{"formula": "cesium magnesium cadmium phosphide (CsMg₂Cd₂P₃)", "sg": "R-3m", "xc": "PBEsol", "remark": "doubtful", "total (electronic + ionic) dielectric constant": 17}
{"formula": "chalcopyrite BeSiP₂", "xc": "r2SCAN", "total (electronic + ionic) dielectric constant": 10}